First-principles data

the (010) Ca$_2$CrN$_3$ surface in No. 2 (Ca termination above N, from the bulk band edges) was studied in HSE06 (remark: The ionisation energy lies outside the usual range, so it may be wrong), where its conduction band minimum below the vacuum level equals 0.14 eV.

the (10-14) MnHfO$_3$ surface in No. 148 (O termination above 2 O, from the bulk band edges) was studied in HSE06, where its conduction band minimum below the vacuum level equals 1.92 eV.

Within r2SCAN, the (112) surface of Tl3B3S10 in P-1 (ending in 2 S over 2 S and S, from the bulk band edges) is found to have a conduction band minimum below the vacuum level of 3.47 eV.

Within r²SCAN+U, the (111) Cs$_3$Co(NO$_2$)$_6$ surface in No. 202 (half a layer of Cs termination above 3 O, from the bulk band edges) is found to have a conduction band minimum below the vacuum level of 2.22 eV.